## Co2FeSi [Fm-3m]
HSE06 results
calculated band gap: 0.00 eV

## TcMo17S36 [Amm2, #38]
HSE06+D3 results
calculated band gap: 0.64 eV

## rock-salt burnt lime
an optimally tuned hybrid results
calculated band gap: 6.37 eV
measured: band gap = 7.0 eV

## HgTa2PS2 [P-6m2]
r²SCAN results
calculated band gap: 0.00 eV

## K2HF [R-3m, #166]
r²SCAN results
calculated band gap: 4.04 eV

## MgPtTe [F-43m]
HSE06 with spin-orbit coupling results
calculated band gap: 0.00 eV

## Sr8Ca7CrO16 [P-1]
r2SCAN0 results
calculated band gap: 4.60 eV

## Cs2ScTiO3N [P21/m]
HSE06 results
calculated band gap: 3.09 eV